Calculated properties

Sn₃TiO₈ in Immm, v_O migration, ion charge: -2, path: the easiest by r²SCAN on a learned potential's paths → diffusion energy barrier 1.21 eV
C, Alᵢ diffusion, diamond-cubic, singly positive by RPA+ on r²SCAN's orbitals → Em (3D) 0.49 eV
HfO₂, Ruᵢ diffusion, monoclinic, singly positive, unpaired electrons: 1 by DFT (r2SCAN) (remark: this method missed its lab check) → migration barrier in the (1 0 0) plane 3.21 eV
ZnS, Geᵢ diffusion, zinc-blende, net charge 0 by RPA+ on r²SCAN's orbitals (remark: this method missed its lab check) → Em (3D) 0.69 eV
In₂O₃ in Ia3̄, Moᵢ diffusion, bixbyite, net charge +6 by DFT (r2SCAN) (remark: r2SCAN's barrier changed by -0.56 eV from the smaller supercell to the larger, so it may not be converged in the cell's size; In r2SCAN another form that isn't compact lies up to 0.7 eV below the one that the barrier counts from; The lowest form's or the saddle's largest moves, in the smaller cell and then in HSE06, add up to over 0.8 Å, so HSE06's value is less sure) → Em (3D) 2.40 eV
GeO₂, v_O-mediated N_O diffusion, rutile, singly positive by hybrid DFT (HSE06) (remark: this method missed its lab check) → Em (3D) 2.63 eV
SnO2, Ca migration by the interstitial mechanism, rutile, charge +2 by RPA+ on HSE06's orbitals (remark: this method missed its lab check) → migration energy along the [0 0 1] direction 0.26 eV
GaAs, Agᵢ diffusion, zinc-blende, singly positive by DFT (r2SCAN) → Em (3D) 0.28 eV
ZnTe in F4̄3m, v_Zn-mediated Sn_Zn diffusion, zinc-blende, net charge 0 by DFT (r2SCAN) → Em (3D) 1.42 eV, highest saddle-point energy for solute jumps 1.29 eV
Al₃Pd₂Yb in P6/mmm, v_Al migration, path: the easiest by r²SCAN on a learned potential's paths → diffusion energy barrier 0.90 eV
BN, Hᵢ diffusion, zinc-blende, singly negative by RPA+ on r²SCAN's orbitals (remark: this method missed its lab check) → Em (3D) 1.41 eV
SiGe, Liᵢ diffusion, ordered zinc-blende, singly positive by RPA+ on r²SCAN's orbitals → Em (3D) 0.57 eV
Al2O3 in C2/m, Br migration by the interstitial mechanism, θ-phase, charge +1 by DFT (r2SCAN) → migration energy along [0 1 0] 0.27 eV, upper-bound migration energy Em parallel to the (2 0 1̄) plane 3.01 eV, upper-bound migration barrier for 3D percolation 3.12 eV
AlAs in F-43m, Ca migration by the interstitial mechanism, zinc-blende, charge +2 by DFT (r2SCAN) → Em (3D) 1.50 eV
ZrO₂, v_O-mediated S_O diffusion, monoclinic, net charge 0 by DFT (r2SCAN) (remark: In HSE06, in the smaller cell, the end of a hop relaxed to below the form that HSE06's barrier counts from, so that barrier may be too low by about 0.1 eV; this method missed its lab check) → migration energy along the [0 1 0] direction 2.50 eV
Na2Ho2B2TeO10 in P21/c, Na migration by the vacancy mechanism, charge: 1, path: the easiest by HSE06 on a learned potential's paths → diffusion energy barrier 0.75 eV